Calculated properties

| Compound | Symmetry | Case | Method | Remark | Result |
|---|---|---|---|---|---|
| hydroxylated m-HfO$_{2}$($\bar{1}$11) surface with terminal OH, bridging OH and H$_{2}$O coverages of 2.3, 2.3 and 2.3 nm⁻² | - | N atom (in C8H24N4Ta; bonded to 2 C and Ta, and to Hf of the surface) of the adsorbed product of the step O-H* + Ta(NMe2)5 → O-Ta(NMe2)4* + HNMe2, coverage 0.76 per nm² | HSE06 ΔSCF on r2SCAN+rVV10 geometries | not checked against measurements; the product may have lower forms | nitrogen 1s core-level binding-energy shift relative to N bonded to 2 C and Ta in gaseous Ta[N(CH3)2]5, mean of 5 atoms of this kind -0.42 eV |
| Ni(CH$_{3}$C(CH$_{2}$)CH$_{3}$)* → Ni* + CH$_{3}$C(CH$_{2}$)CH$_{3}$* on the Al-terminated NiAl(100) surface | - | - | rev-vdW-DF2 | the barrier may be too low, as DFT didn't follow the whole path | d$_{TS}$(Ni-C), breaking bond 3.48 angstrom; abs(ν$_{imag}$) at the TS, rigid slab 144 cm-1; net adsorbate charge at the transition state from Bader analysis -3.14 e; ZPE correction to E$_{a}$,fwd -0.09 eV |
| H$_{3}$PO$_{4}$-mediated Si–N bond cleavage in the Si(NH$_{2}$)$_{2}$(OH)-NHSiH$_{3}$ cluster model of SiN_x in water | - | no further explicit waters, etchant at 1 mol/L, associative path | ωB97M-V/SMD//B3LYP-D4 | this method missed its lab check; the change with temperature is unreliable; probably overstates the barrier, as another protonated group would leave first; ωB97M-V's Si-N barriers are far below those from measured etch rates | activation free energy at 80 °C (largest rise from the reactants or any earlier minimum) 41.2 kJ mol⁻¹; common logarithm of the transition-state theory (TST) rate per bond per second in 1 molar etchant at 80 °C 6.8; activation free energy at 160 °C (largest rise from the reactants or any earlier minimum) 42.2 kJ mol⁻¹; common logarithm of the transition-state theory (TST) rate per bond per second in 1 molar etchant at 160 °C 7.9 |
| interstitial Ge near the interface of HfO2/SiO2 on Si0.75Ge0.25(001) strained to Si | - | 0.3 Å into the Si0.75Ge0.25 from interface 4, the lower (001) face of Si0.75Ge0.25 against SiO2, bonded to 3 Ge + 2 Si at charge +2, bonded to 1 Ge + 1 H + 1 Si at charge -1 | HSE06 hybrid DFT | one site in one model; one charge is only metastable; this method missed its lab check; includes rebonding | ε$_{vert}$(+2→+1) − E$_{VBM}$(Si$_{0.75}$Ge$_{0.25}$) 0.14 eV; lattice relaxation energy following the vertical +2 → +1 transition 0.17 eV; mass-weighted displacement ΔQ between charge states +2 and +1 6.6 amu^½ Å |
| Hf(HI)NI3(ads) → HfNI3(ads) + HI(ads) on mixed-terminated (Hf/N) HfN(100) | - | - | harmonic transition-state theory on r2SCAN+rVV10//rev-vdW-DF2 | the same calculation in rev-vdW-DF2 missed its lab check on barriers; freeing the products takes more than this barrier; only an estimate, as no saddle converged; a reactant or product has no intact minimum | base-10 logarithm of the forward reaction rate constant in s⁻¹ at 200 °C 9.3; base-10 logarithm of the forward reaction rate constant in s⁻¹ at 300 °C 9.9; base-10 logarithm of the forward reaction rate constant in s⁻¹ at 400 °C 10.3 |
| clean C54-TiSi$_{2}$(001) | - | surface Ti atom (bonded to 8 Si, and to C of the adsorbate; 0.1 Å above the adsorbate-free surface's top heavy atom) beside intact adsorbed BMe3, coverage 0.64 per nm² | r2SCAN+rVV10 | the thin slab distorts; the surface is metastable, as it has a lower form; a bond of the surface opens | min. Ti-Si bond distance 2.58 angstrom; Ti-Si bond length (max) 2.83 angstrom; Ti–C(ads) bond length 2.45 angstrom |
| germanium at the coincidence-lattice interface of rhodium (111) with the oxygen-terminated (0001) face of α-quartz SiO$_{2}$ | - | one solute atom per 0.81 nm², matched at 13:4 surface cells, rotated by 13.9°, SiO2 strained by -1.5% and -1.5% | DFT (PBEsol) | not checked against measurements; an idealized interface, with no sites tried inside the SiO2; may depend strongly on the coverage | minimum segregation energy over all sites, relative to a substitutional site in bulk Rh (negative if bound) -0.86 eV |
| alpha-BeO | - | vacancy-F pair (V$_\text{O}$–F$_\text{O}$), in its lowest form at each charge | HSE06 hybrid DFT | not checked against measurements | algebraically smallest eigenvalue of P$_{ij}$, the elastic dipole tensor, in the -1 charge state with E$_{F}$ at the valence-band edge (positive if the crystal expands) 0.7 eV; middle eigenvalue of the elastic dipole tensor, charge state -1, E$_{F}$ at the valence band maximum (positive for lattice expansion) 0.9 eV; largest elastic dipole eigenvalue at charge -1, Fermi energy at the valence-band maximum (positive if the lattice expands) 17.3 eV |
| Pd on 1L 1T-PtSe$_{2}$ (one adsorbed atom) | - | - | transition-state theory on r2SCAN+rVV10 | this method missed its lab check on barriers | hop frequency per pathway in the easiest direction at 25 °C 8.3e+08 s⁻¹; hop frequency per pathway in the easiest direction at 100 °C 3.8e+09 s⁻¹; hop frequency per pathway in the easiest direction at 250 °C 2.1e+10 s⁻¹; hop frequency per pathway in the easiest direction at 400 °C 5.5e+10 s⁻¹ |
| OH-terminated α-cristobalite SiO$_{2}$(101) with 4.9 single Si-OH groups per nm² | - | band of the O-H stretch of OH bonded to Si (one mode per cell) at the reacting site after the step O-HfCl3* + H → O-HfCl2* + HCl (earlier: HfCl4 binds at O-H and loses Cl as HCl), 1.6 nm² cell | r2SCAN+rVV10 | such values missed their lab check in r2SCAN+rVV10; the product may have lower forms | band position (harmonic approximation) 3821 cm-1; anharmonic frequency (Morse estimate) 3636 cm-1; harmonic wavenumber with deuterium substituted for hydrogen 2783 cm-1 |
| interstitial C defect in the near-interface region of an Al$_{2}$O$_{3}$/4H-SiC(0001) stack | - | 0.5 Å into the amorphous Al2O3 from interface 2, the C face, (000-1), of 4H-SiC against Al2O3, bonded to 1 C + 3 Si at charge +2, bonded to 2 Al + 1 C + 1 Si at charge -4 | HSE06 hybrid DFT | one site in one model; involves a charge that breaks a bond of the interface's own; this method missed its lab check | C$\bar{1}$3 Fermi contact hyperfine constant A$_{iso}$ of the most spin-polarized atom, charge state -1 104.1 MHz |
| amorphous In-Ga oxide (In:Ga = 1:5) | - | O atom (bonded to 1 In and 2 Ga; 3.23 Å from the defect) at an O vacancy (charge 0; the missing O was bonded to 3 Ga; nearest metals Ga at 1.5 Å, Ga at 1.8 Å, Ga at 2.4 Å, Ga at 2.9 Å and In at 3.6 Å) | LAK on r2SCAN geometries | such values missed their lab check; a learned potential made the glass | ¹⁷O QCC (C_Q) 4.39 MHz |
| ZnO | P6$_{3}$mc | wurtzite structure, in compression along [10-10], other stresses relaxed | r2SCAN meta-GGA | - | change in volume when compressed to 12% strain -4.4 %; change in volume when compressed to 14% strain -5.4 %; change in volume when compressed to 16% strain -6.5 %; change in volume when compressed to 18% strain -7.7 % |
| WC-type TaN | - | diffusion of the W$_\text{Ta}$-V$_\text{Ta}$ complex, path: the lowest for long-range travel along one line | DFT (PBEsol) | a rival form or path lies close; not checked against measurements | migration volume ΔV$_{m}$ = ∂E$_{m}$/∂P 3.1 Å^3; biaxial strain sensitivity of the activation energy for migration, (001) plane, tension positive -96 meV/%; smallest signed change in migration barrier per unit tensile strain over all orientations, uniaxial stress along [100] -96 meV/%; max. dE_m/dε over orientations (uniaxial stress ∥ [100], tensile ε > 0) 80 meV/% |
| MoC | P$\bar{6}$m2 | Zn interstitial | PBEsol on r2SCAN geometries | not checked against measurements | heat of solution of Zn from bulk zinc 6.63 eV |
| Al(CH$_{3}$CH(CH$_{2}$)CH$_{3}$)Cl(ad) dissociation to Al(CH$_{3}$CH(CH$_{2}$)CH$_{3}$)(ad) + Cl(ad) over RuAl(110) (Al/Ru termination) | - | - | RPBE//rev-vdW-DF2 | this method puts whole depositions too far uphill | Δ$_{r}$E for separately adsorbed species -0.13 eV |
| a Si vacancy with added 3 H near the interface of HfO2/SiO2 on Si(001) | - | 3.0 Å into the Si from interface 1, the upper (001) face of Si against SiO2 | r2SCAN meta-GGA | one site in one model; not checked against measurements | binding energy (positive if bound) relative to 3 separate atoms of interstitial H 6.5 Å into the Si (Fermi level at the CBM of Si) 6.19 eV |
| Si$_{3}$N$_{4}$ on the polar planes of GaN | - | N atom (bonded to 3 Si at 1.71 to 1.76 Å; 3.6 Å from the defect's centre; 5.3 Å into the amorphous Si3N4 from the interface at the N face (000-1) of GaN) at an N vacancy (charge -1; 3.7 Å into the amorphous Si3N4 from the interface at the Ga face (0001) of GaN) in a stack | r2SCAN ΔSCF on HSE06 geometries | atoms' shifts narrowly missed their lab check; one small model of the interface; includes a wider rearrangement of the stack; atoms move off their sites; a lower structure may be missing; includes this model's interface dipole | N 1s binding energy shift referenced to the average in the interior of defect-free GaN -0.30 eV |
| HfSiO4 | I41/amd | Ti on Hf's site, net spin 1 μB at charge -1 and 2 μB at charge -2 | DD-r2SCAN | the carrier changes its orbital on the way; from an extrapolated curve; such barriers missed their lab check, and real ones can be far lower | classical electron-capture energy barrier from the crossing of the configuration-coordinate curves, initial charge -1 0.02 eV |
| the Si vacancy on Si-terminated C11b MoSi2(112) | - | top atoms shifted to the lowest form found in the cut's own cell | r2SCAN + transition-state theory with r2SCAN vibrations | this method missed its lab check on pure metals' adatoms; may depend on the cell's size; this form of the face wouldn't be stable in equilibrium | log₁₀(D$_{⊥}$ / cm² s⁻¹) of the defect at 300 °C, perpendicular to [11$\bar{1}$] -4.6 |
| reaction SiH3CH3* → CH3* + SiH3* on Ru/Si-terminated CsCl-type RuSi(110) precovered with 2.1 tmm per nm² | - | 0.97 nm² cell, tmm: trimethylenemethane | optB88-vdW//rev-vdW-DF2 | the same calculation in rev-vdW-DF2 missed its lab check on clean surfaces' barriers; the surface itself rearranges | reverse activation energy relative to the separately adsorbed products 1.81 eV; saddle-point energy with respect to the gaseous reactant 0.74 eV; ΔE$_{TS}$ relative to the clean surface (gas-phase reference for both) 0.85 eV |
| amorphous In-Zn oxide (In:Zn = 5:1) | - | O atom (of a hydroxyl; neighbours In at 2.24 Å (which has 6 O), In at 2.42 Å (5 O), In at 2.51 Å (5 O); H at 0.971 Å; 0.97 Å from the defect) at an O vacancy holding two H (charge +2; as one H on metal and a hydroxyl; the missing O was bonded to 3 In; nearest metals In at 2.0 Å, In at 2.3 Å, In at 2.7 Å, Zn at 2.8 Å and In at 3.5 Å) | r2SCAN meta-GGA | not checked against measurements; a learned potential made the glass; without the cell's charged background, about 0.2 eV higher per unit of positive charge; with the core hole its sign may differ | initial-state O 1s core-level shift (CLS) from the mean O binding energy in the defect-free film 0.92 eV; initial-state oxygen 1s core-electron binding energy minus that of the same atom without the defect 1.57 eV |
| alpha-Al$_{2}$O$_{3}$ | - | Zr-Ge pair (Zr$_\text{Al}$–Ge$_\text{Al}$), in its lowest form at each charge | DD-r2SCAN | not checked against measurements | lowest eigenvalue of the elastic dipole tensor in charge state 0 (positive for lattice expansion) 28.9 eV; middle principal value of the elastic dipole tensor P$_{ij}$ at q = 0 (positive = expands the crystal) 37.0 eV; maximum eigenvalue of the elastic dipole tensor P$_{ij}$ for q = 0 (positive = expansive) 37.0 eV |
| polar orthorhombic (Pca21) HfO2 with Ca on 6.25% of the cation sites and compensating vacancies on 3.12% of the O sites | - | (111) film at +2% biaxial strain, one quasi-random Hf30Ca2O62 cell, uniform polarization reversal with the polar and spacer layers swapping roles | HSE06 on r2SCAN+rVV10 geometries | not checked against measurements | transition-state energy for polarization switching, relative to the initial polar state 42.9 meV per formula unit |